Calculated properties

single Cu adatom on the W(110) surface whose outermost layer is one-quarter Ge | RPBE (remark: not checked against measurements; the added element's arrangement is assumed) | adatom migration barrier for hopping in the most favorable direction: 0.582 eV | exchange diffusion barrier with a surface atom: 0.485 eV